hexagonal Mg2Ga [P63/mmc] / TM / formation energy per atom -0.06 eV per atom; vs experiment: Mg2Ga (P-62c): formation enthalpy -35.1 kJ/mol (referred to solid Mg and solid Ga)